formula & symmetry & system & functional & result & measured \\
\hline
trigonal molybdenum mononitride (MoN) & P3m1, No. 156 & silicon substitutional on molybdenum (Si_Mo), 1 of 18 replaced & r2SCAN+SOC & average DOS within approximately ±0.4 eV of the Fermi level 0.508 states/eV per atom & - \\
TaSn4S5Se5 & Cm & - & DFT-LDA & average DOS within approximately ±0.4 eV of the Fermi level 0.150 states/eV per atom & - \\
MnWO4 & P-1 & - & AM05 & average DOS within approximately ±0.4 eV of the Fermi level 0.234 states/eV per atom; max. atomic spin moment ms 4.231 μB & MnWO4 (P2/c): ordered moment = 4.42 μB (for Mn) \\
orthorhombic Sc4Sb3Se & Pmm2, No. 25 & - & HISS & average DOS within approximately ±0.4 eV of the Fermi level 0.304 states/eV per atom & - \\
triclinic Ca3RhZn3 & P-1, No. 2 & - & HSE06 hybrid DFT & average DOS within approximately ±0.4 eV of the Fermi level 0.495 states/eV per atom & - \\
FeCr2Te4 & C2/m & Bi substituting for Te (5-fold site), 1 in 16 & r2SCAN meta-GGA & average DOS within approximately ±0.4 eV of the Fermi level 0.379 states/eV per atom; degree of spin polarisation around EF -2.17 %; total spin magnetic moment of the cell 38.78 μB; max. atomic spin moment ms 3.447 μB & - \\
ZrNbAl4 & F-43m & neutral Nb vacancy, 24-atom cell & r2SCAN-L & average DOS within approximately ±0.4 eV of the Fermi level 0.526 states/eV per atom & - \\
A15 Ta3Au & Pm-3n & Pd substituting for Ta, 1 in 24 & optB88-vdW & average DOS within approximately ±0.4 eV of the Fermi level 0.986 states/eV per atom & - \\
trigonal BaSi2 & P-3m1 & - & HSE06 hybrid DFT & average DOS within approximately ±0.4 eV of the Fermi level 0.207 states/eV per atom & - \\
orthorhombic La2Pd4InAl3 & C222, No. 21 & neutral vacancy on the aluminum sublattice (V_Al) (5-fold site), 30-atom supercell & r2SCAN meta-GGA & average DOS within approximately ±0.4 eV of the Fermi level 0.596 states/eV per atom & - \\
monoclinic ordered MnP0.25As0.75 & Pm, No. 6 & - & DFT (PBEsol) & average DOS within approximately ±0.4 eV of the Fermi level 0.627 states/eV per atom; degree of spin polarisation around EF -42.06 %; max. atomic spin moment ms 1.651 μB & - \\
rhombohedral Mn5Al8 & R3m, No. 160 & titanium substitutional on manganese (Ti_Mn) (next to 8 Al and 4 Mn), 1 of 10 replaced & DFT (PBEsol) & average DOS within approximately ±0.4 eV of the Fermi level 0.740 states/eV per atom; degree of spin polarisation around EF -7.77 %; total spin magnetic moment of the cell 2.547 μB; max. atomic spin moment ms 1.296 μB & - \\